Calculated properties

At the RPBE//r2SCAN+rVV10 level, the etch step Br2(g) → Br (on a further Ge) + Br (on a further Ge), with the surface's Ge-Ge and Ge-Ge parted, and Ge-F formed, and Ge-F parted (the first reaction of Br2 near the Ge-Ge back bond of (*Ge)GeF3; once the site has reacted with 2 F2) on Ge(111) with one F on each top Ge atom (simulation cell with a 1.25 nm² cross-section parallel to the surface) (remark: r2SCAN+rVV10 missed its lab check on barriers; an adsorbed atom starts beneath the surface; another bond may react more easily) shows an activation barrier (from the adsorbed state) of 0.94 eV, a transition-state energy (relative to the separated reactants) of 1.58 eV, a reverse barrier of 1.35 eV and an overall barrier (largest rise from any state to a later one) of 1.58 eV.

According to r2SCAN+rVV10, ZrO2:(Al,Ta) in the polar Pca2₁ phase, on 6.25% and 6.25% of cation sites respectively (lattice-matched to the polar phase's (001) plane under +2% biaxial strain, own minimum-energy orientation, cation disorder from a single Zr28Al2Ta2O64 SQS) has an effective coordination number of Al of 5.8, a mean bond length of Al of 1.964 Å, an effective coordination number of Zr of 6.3, a mean bond length of Zr of 2.137 Å, an effective coordination number of Ta of 6.0 and a mean bond length of Ta of 2.015 Å.

According to HSE06, a Si atom (bonded to 4 O at 1.61 to 1.65 Å; 2.6 Å from the defect's centre; 1.2 Å into the amorphous SiO2 from the interface) at an O vacancy (charge +2; 0.6 Å into the amorphous SiO2 from the interface) in a stack of amorphous SiO2 with a monoclinic HfO2(001) overlayer (remark: one small model of the interface) has an intrinsic-atomic-orbital (IAO) charge of Si (ground state) of 1.76 e.

According to DD-r2SCAN, a N-for-O substitution in magnesium oxide (net magnetization 0 μB (q = +3), 1 μB (q = +2)) (remark: it has rearranged away from the named sites; one charge is never the lowest (negative U)) has a mass-weighted displacement ΔQ between the charge states (+3/+2) of 5.09 amu^½ Å and a largest displacement of an atom between the charge states (+3/+2) of 0.85 Å.